Simulation summary

## AgZnGaTe$_3$ [C222, orthorhombic]
HSE06 hybrid DFT results
theoretical E$_g$^dir: 1.01 eV
theoretical band gap with SOC: 0.75 eV

## CoAsS [P213]
HSE06 hybrid DFT results
theoretical E$_g$^dir: 2.09 eV
theoretical band gap with SOC: 1.72 eV
expt.: CoAsS (cobaltite, Pca21): band gap = 0.75 eV (298 K)